compound & space group & theory & volume [Å^3/atom] \\
\hline
orthorhombic Cr2 Mg1 S8 V2 & No. 44 & r2SCAN & 19 \\
hexagonal Ni1 Os1 Ta1 & No. 194 & r2SCAN & 14 \\
orthorhombic Al1 Au1 S1 Se1 & No. 24 & r2SCAN & 22 \\
orthorhombic Bi2 In1 Rb3 & No. 72 & r2SCAN & 47 \\